Calculated properties

crystal & space group & method & result \\
\hline
Ag2 Ca2 Ga3 & #12 & DFT-r2SCAN & mean Bader charge (Ca) 1.36 e; mean Bader charge (Ag) -0.76 e; mean Bader charge (Ga) -0.40 e \\
Co1 Ni1 Sc2 & #225 & DFT-r2SCAN & mean Bader charge (Sc) 1.47 e; mean Bader charge (Co) -1.38 e; mean Bader charge (Ni) -1.56 e \\
Ta3 Zr4 & #139 & DFT-r2SCAN & mean Bader charge (Zr) 0.54 e; mean Bader charge (Ta) -0.72 e \\
Sc2OSe2 & C2/m & DFT-r2SCAN & mean Bader charge (Sc) 1.92 e; mean Bader charge (O) -1.30 e; mean Bader charge (Se) -1.27 e \\
Ca1 Ni10 Zr1 & #47 & DFT-r2SCAN & mean Bader charge (Ca) 1.35 e; mean Bader charge (Zr) 1.78 e; mean Bader charge (Ni) -0.31 e \\
NaNb2PS10 & C2/c & r2SCAN+rVV10 & mean Bader charge (Na) 0.88 e; mean Bader charge (Nb) 1.71 e; mean Bader charge (P) 1.68 e; mean Bader charge (S) -0.60 e \\
SrNi4Si2 & I4/mcm & DFT-r2SCAN & mean Bader charge (Sr) 1.31 e; mean Bader charge (Ni) -0.33 e; mean Bader charge (Si) 0.01 e \\
Al1 In4 La5 & #123 & DFT-r2SCAN & mean Bader charge (La) 1.17 e; mean Bader charge (In) -1.17 e; mean Bader charge (Al) -1.17 e \\